Crystal  Space group  System  Method  Remark  ¹⁷O A-tensor eigenvalue of smallest magnitude [MHz]  ¹⁷O principal hyperfine coupling constant (middle by magnitude) [MHz]  Principal component of A(¹⁷O) with the largest absolute value [MHz]  Core spin-polarisation contribution to A<sub>iso</sub>(¹⁷O) [MHz]
m-zirconium(IV) oxide  -  Ti substituting for Zr adjacent to N substituting for O, charge 0, spin 1/2, on the O site with 3 Zr at a mean 2.09 Å, about C1 symmetry, nucleus: O with 3 Zr at 2.03 to 2.18 Å, 2.82 Å from the atom with the most spin  hybrid DFT (HSE06)  this charge is never the stable one  -4.03  -4.31  -18.4  3.83
monoclinic hafnium(IV) oxide  P2<sub>1</sub>/c  W substituting for Hf adjacent to Mg substituting for Hf, charge -2, spin 1, about C1 symmetry, nucleus: O with 1 W at 1.96 Å, 1 Hf at 1.99 Å and 1 Mg at 2.17 Å, 1.96 Å from the atom with the most spin  hybrid DFT (HSE06)  -  1.81  5.33  -5.45  1.79
α-aluminum(III) oxide  -  O-site vacancy adjacent to Y substituting for Al, charge +1, spin 1/2, about C1 symmetry, nucleus: O with 4 Al at 1.87 to 1.96 Å, 3.29 Å from the atom with the most spin  hybrid DFT (HSE06)  -  -25.4  -25.5  -43.3  4.21
periclase (magnesium monoxide)  -  Li substituting for Mg adjacent to Li substituting for Mg, charge 0, spin 1, about D2h symmetry, nucleus: O with 5 Mg at 2.07 to 2.10 Å and 1 Li at 2.12 Å, 3.04 Å from the atom with the most spin, mean of 4 alike  hybrid DFT (HSE06)  HSE06, which gave the structure, may spread the hole too far  -0.06  1.76  -10.2  3.69
ordered Hf<sub>0.5</sub>Zr<sub>0.5</sub>O<sub>2</sub>  Pc  interstitial H adjacent to Ta substituting for Hf, polar orthorhombic phase, Hf and Zr in alternate (001) planes, charge -1, spin 1/2, about C1 symmetry, nucleus: O with 2 Zr at 2.05 to 2.16 Å, 1 Hf at 2.06 Å and 1 Ta at 2.75 Å, 2.75 Å from the atom with the most spin  hybrid DFT (HSE06)  -  -9.23  -9.26  -11.8  0.20
beta-gallium sesquioxide  C2/m  Mg substituting for Ga adjacent to Fe substituting for Ga, charge -1, spin 5/2, on the Ga site with 6 O at a mean 2.00 Å and the Ga site with 6 O at a mean 2.00 Å, about C1 symmetry, nucleus: O with 2 Ga at 1.84 to 1.97 Å, 1 Fe at 2.07 Å and 1 Mg at 2.14 Å, 2.07 Å from the atom with the most spin  hybrid DFT (HSE06)  -  -8.12  -8.77  -16.2  2.17